DFT results

Q: What does LAK on r2SCAN geometries give for an O atom (bonded to 1 In, 1 Ga and 1 Zn; 3.92 Å from the defect) at interstitial H (charge +1; as a hydroxyl; nearest metals Zn at 2.5 Å, In at 2.6 Å, Zn at 2.6 Å, In at 2.8 Å and In at 3.0 Å) in low-density amorphous InGaZnO4 (4.75 g/cm³) (remark: such values missed their lab check; a learned potential made the glass)?
A: The nuclear quadrupole coupling constant C_Q of ¹⁷O is 3.60 MHz.

Task: estimate the HSE06 on r2SCAN geometries result for an O atom (neighbours Zn at 1.96 Å (which has 3 O), Zn at 1.96 Å (4 O), Zn at 1.98 Å (4 O), Zn at 2.14 Å (5 O); 3.2 Å from the defect) at an O vacancy holding one H (charge 0; as H on metal; the missing O was bonded to 1 In, 1 Ga and 2 Zn; nearest metals Zn at 1.7 Å, Zn at 1.9 Å, Ga at 2.2 Å, In at 2.3 Å and Zn at 2.8 Å) in In-Ga-Zn oxide (amorphous, 1:3:6 metal atomic ratio) (remark: a learned potential made the glass; it may ionize in a larger cell; this form is never the stable one in HSE06).
Answer: s contribution to the local spin moment in the PAW sphere 0.008 electrons and spin-up minus spin-down p occupancy of the atom's PAW sphere 0.046 electrons

Task: estimate the PBE0-D3(BJ) on r2SCAN+rVV10 geometries result for the reaction Mg-O + H2O → Mg-OH + H-O of one molecule with one Mg-O bond in MgSiO3 glass (one representative bond of length 1.99 Å between the attacked Mg (bound to 5 O) and the departing O (bound to 1 Si and 2 Mg, at 121° and 145° to the bond)) (remark: barely checked against measurements; a learned potential made the glass; other bonds change too; probably about 0.2 eV too low, to judge by coupled cluster on molecules; the search is unsure in glasses with a metal; the attacked bond doesn't fully break; the product is barely a minimum).
Answer: saddle-point energy (isolated molecule + pristine glass taken as zero) 0.49 eV

Task: estimate the optB88-vdW//rev-vdW-DF2 result for the fragmentation of surface-bound CHCHCHCHCH into surface-bound CHCHCHCH and CH on the silicon-terminated (10-11) face of MoSi2 in its hexagonal form (remark: the same calculation in rev-vdW-DF2 missed its lab check).
Answer: forward barrier Ea,fwd, referenced to the adsorbed reactant 1.17 eV

Q: What does r2SCAN+rVV10 give for MoO2Cl2 adsorbed on a full inhibitor layer of trimethoxy(propyl)silane (bound by Si(nPr)(OMe)3 → SiC5H13O2* + CH2O* + ½ H2; 2.0 per nm²), less one molecule per cell, on clean (110) surface of molybdenum (supercell area of 1.54 nm²) (remark: not checked against measurements)?
A: The energy change on adsorption of the intact molecule (negative if bound) is -5.41 eV.

Q: What does PBEsol on rescaled r2SCAN geometries (VASP) give for As on C's site at the quadruple Shockley stacking fault (4,4) on (0001) in SiC (space group P63mc) (4H polytype, Zhdanov numbers counted towards the Si face, charge +1) (remark: not checked against measurements; uncertain by about 0.01 eV from the potential step across the fault)?
A: The energy change on moving the guest from a bulk cubic site on its lower-energy side of the polar fault to the site nearest the fault plane (negative if bound) is 0.135 eV and the energy change on moving the guest from a bulk cubic site on its lower-energy side of the polar fault to the lowest-energy site near the fault (negative if bound) is 0.113 eV.

Task: estimate the r2SCAN+rVV10 result for a Cl atom (bonded to Si, and to Ir of the surface; Cl-Si 2.18 Å, Cl-surface Ir 2.49 Å) of intact adsorbed SiHCl3 on bare Ir(111) (coverage 0.98 per nm²) (remark: partly dissociated, with a bond stretched by over 18%; at best metastable, as a reacted form is lower).
Answer: vertical position with respect to the top non-H surface atom prior to adsorption 2.5 angstrom

Task: estimate the PBEsol result for substitutional O_N in the TiN(001)-electrode/a-Al2O3/TiN(001)-electrode stack (4.2 Å deep in the electrode from interface 1, site with 6 Ti nearest neighbours, areal density 8.6×10¹³ cm⁻²) (remark: one site in one model).
Answer: Bader charge of the O atom -1.40 e

Q: What does LC-ωPBE-D3(BJ)/SMD//B3LYP-D4 give for the reaction of Si(OH)3-N(SiH3)2 (SiN cluster model) with liquid water to break the Si-N bond (extra explicit H2O: 3, medium: pure water, mechanism: direct with no adduct, not the lowest path found) (remark: this method missed its lab check; ωB97M-V's Si-N barriers are far below those from measured etch rates)?
A: The Gibbs free energy of activation ΔG‡ at 25 °C for the greatest climb from the reactants or any previously reached minimum is 113.2 kJ mol⁻¹.

Q: What does ωB97M-V/SMD//B3LYP-D4 with no outer waters give for the aqueous [CeF2(OH)(H2O)2] complex (distorted trigonal bipyramidal, doublet)?
A: The IAO net charge q(Ce) is 1.51 e, the average net charge per F ligand from IAO population analysis is -0.62 e, the IAO group charge averaged over the water ligands is 0.14 e, the q_IAO(OH ligand) is -0.55 e, the most positive H atomic charge (IAO) is 0.428 e and the spin density condensed to the cerium atom is 1.01.

Task: estimate the TASK on r2SCAN geometries result for 3C-SiC (F-43m) with Bi on 6.25% of the C sites (3.0×10²¹ cm⁻³) (periodic array of neutral dopants, at the undoped r2SCAN lattice, no spin-orbit coupling) (remark: the same calculation in HSE06 missed its lab check).
Answer: optical mass for the same number of electrons added to the frozen bands of the undoped host 0.385 m₀ and unscreened plasma energy of the undoped host in the rigid-band approximation at the same electron concentration 3.29 eV

Q: What does DD-r2SCAN give for the F-Si pair (F(O)–Si(Hf)) in monoclinic hafnium oxide (space group P2_1/c) (ground-state configuration in each charge state) (remark: not checked against measurements)?
A: The Ω_rel at q = 0 is 2.2 Å³.